{"formula": "Hg2Zn3S5", "sg": "R3m", "case": "(11-20) surface, 5.9 Å film", "xc": "HSEsol", "electron affinity [eV]": 3.86}
{"formula": "(110) ordered Mg0.8Zn0.2O surface", "sg": "C2/m", "case": "8.5-Å-thick slab", "xc": "DFT-PBEsol", "electron affinity [eV]": 3.32}
{"formula": "CdZn3O4", "sg": "P3m1", "case": "(11-20) surface, 4.9 Å film", "xc": "DFT (LDA)", "ionization energy [eV]": 6.29}
{"formula": "(100) monoclinic cobalt monogermanide surface", "case": "5.6-Å-thick slab", "xc": "DFT-r2SCAN", "density of states within about 0.2 eV of the Fermi level [states/eV per atom]": 0.705}
{"formula": "antifluorite Li2Se", "sg": "Fm-3m", "case": "(111) surface, 13.7 Å film", "xc": "DFT-HSE06", "calculated smallest direct gap [eV]": 4.024}
{"formula": "(110) ordered Sn0.5Si0.5O2 surface", "sg": "C2221", "case": "5.1-Å-thick slab", "xc": "MACE-MPA-0+D3(BJ) (machine-learned potential)", "surface energy [J/m²]": 0.43}
{"formula": "SiPb", "sg": "P63mc", "case": "Sb(Pb), 1 out of 18", "xc": "DFT-PBE", "density of states within about 0.4 eV of the Fermi level [states/eV per atom]": 0.186}
{"formula": "(11-20) RuNaO2 surface", "sg": "R-3m", "case": "4.7-Å-thick slab", "xc": "PET-OMat-S (machine-learned potential)", "surface energy [J/m²]": 1.14}
{"formula": "Mg5Zn2O7", "sg": "P-1", "case": "neutral Zn-on-Mg antisite (site 3 of 3), 28-atom cell, from the pure elements", "xc": "DFT-PBE", "formation energy [eV]": 2.89}
{"formula": "BAlAsSb", "sg": "R3m", "xc": "DFT-PBE", "volume [Å³ per atom]": 21.1}
{"formula": "ordered Hf0.5Zr0.5SnSi2O8", "sg": "P-4m2", "xc": "DFT-PBE", "density [g/cm³]": 5.468, "mean distance to the nearest neighbour [Å]": 1.725, "lattice constant a [Å]": 6.624, "lattice constant c [Å]": 6.060, "mean distance from Hf to its 8 nearest neighbours [Å]": 2.193, "mean distance from Zr to its 8 nearest neighbours [Å]": 2.204}
{"formula": "(100) ordered In0.6Ga0.4P0.2As0.8 surface", "sg": "Imm2", "case": "6.3-Å-thick slab", "xc": "DFT-PBE", "mean distance to the nearest neighbour [Å]": 2.550, "distance between the film's outermost nuclei [Å]": 4.884, "shortest distance between two atoms [Å]": 2.388}
{"formula": "(11-20) MoNbN2 surface", "sg": "P-6m2", "case": "4.3-Å-thick slab", "xc": "DFT-PBEsol", "mean distance to the nearest neighbour [Å]": 2.079, "distance between the film's outermost nuclei [Å]": 2.751, "shortest distance between two atoms [Å]": 2.038}
{"formula": "(111) elemental silicon-I surface", "case": "H-passivated thin film, t = 9.4 Å", "xc": "DFT-HSE06", "electron affinity [eV]": 3.42}
{"formula": "ordered Sc0.8Al0.2N", "sg": "C2/m", "case": "neutral v(N) (next to 2 Al and 4 Sc), 30-atom host supercell, chemical potentials taken from the elemental phases", "xc": "DFT-r2SCAN", "formation energy [eV]": 3.79}
{"formula": "Pd2BiSb", "sg": "P-6m2", "case": "(11-20) surface, 4.2 Å film", "xc": "DFT-PBE", "mean distance to the nearest neighbour [Å]": 2.656, "distance between the film's outermost nuclei [Å]": 2.823, "shortest distance between two atoms [Å]": 2.632}
{"formula": "ZrSn3S8", "sg": "P-3m1", "xc": "PET-MAD-S 1.6+D3(BJ) (machine-learned potential)", "volume [Å³ per atom]": 23.0}
{"formula": "alpha-anhydrous magnesium chloride", "case": "atomically thin sheet, 1L", "xc": "DFT-r2SCAN", "remark": "doubtful: it includes the strain energy of another functional's geometry", "formation energy [eV per atom]": -2.14}
{"formula": "TiMoN2", "sg": "P-3m1", "case": "(10-10) surface, 9.9 Å film", "xc": "DFT-PBEsol", "work function [eV]": 4.27}
{"formula": "ZrPtGe2", "sg": "Pmn21", "case": "(100) surface, 8.2 Å film", "xc": "DFT-PBE", "work function [eV]": 4.09}
{"formula": "(11-20) ordered Sn0.25Si0.75 surface", "sg": "R3m", "case": "H-passivated thin film, t = 10.2 Å", "xc": "DFT-PBE", "ionization energy [eV]": 4.62}
{"formula": "L12 AgPt3", "sg": "Pm-3m", "xc": "DFT-r2SCAN", "remark": "doubtful: it includes the strain energy of another functional's geometry", "energy of mixing from Ag and Pt in the Fm-3m structure [meV/atom]": 2.186}
{"formula": "Cs2ClBr", "sg": "R-3m", "case": "S substituting for Br, 1 in 7", "xc": "DFT-PBE", "calculated widest gap near the Fermi level [eV]": 3.404, "calculated gap between filled and empty levels [eV]": 0.000}
{"formula": "(11-20) calcium subnitride surface", "sg": "R-3m", "case": "5.4-Å-thick slab", "xc": "DFT-PBE", "surface energy [J/m²]": 0.87}
{"formula": "Al2Ga3BP6", "sg": "Cm", "xc": "DFT-PBE", "formation energy [eV per atom]": -0.41}
{"formula": "CrTa3Se8", "case": "Cl(Se) (site 3 of 4) in a sheet, 1 out of 24", "xc": "DFT (LDA)", "work function [eV]": 5.03}
{"formula": "AlSc3In2N6", "sg": "Cm", "xc": "PET-OMat-S (machine-learned potential)", "shear modulus (Hill average) [GPa]": 112.5, "Young's modulus (Hill average) [GPa]": 279.4, "highest zone-centre vibration of the computed cell [cm⁻¹]": 640.7, "Poisson's ratio (Hill average)": 0.242, "longitudinal speed of sound in a polycrystal [km/s]": 7.615, "transverse speed of sound in a polycrystal [km/s]": 4.445}
{"formula": "ordered In0.75Ga0.25Se0.75S0.25", "sg": "P3m1", "case": "I(Se) (site 1 of 3), 1 out of 12", "xc": "PBE+D3(BJ)", "remark": "doubtful", "substitution energy [eV]": 0.83}
{"formula": "(101) Co2BaAs2 surface", "sg": "I4/mmm", "case": "11.0-Å-thick slab", "xc": "MACE-MPA-0 (machine-learned potential)", "surface energy [J/m²]": 0.92}
{"formula": "copper diphosphide", "sg": "P21/c", "case": "neutral P(Cu), P-rich case, periodic cell with 24 atoms", "xc": "PBEsol+D4", "formation energy [eV]": 2.20}
{"formula": "BiSbSeTe2", "sg": "R3m", "case": "atomically thin sheet, 2-layer stack", "xc": "PBE+D3(BJ)", "mean distance to the nearest neighbour [Å]": 3.008, "height between the outermost atoms [Å]": 17.04, "mean spacing of the layers [Å]": 9.891}
{"formula": "SiGe", "sg": "C2/m", "xc": "DFT-r2SCAN", "lattice constant a [Å]": 17.09, "lattice constant b [Å]": 3.925, "lattice constant c [Å]": 7.841, "β of the conventional cell [°]": 103.3}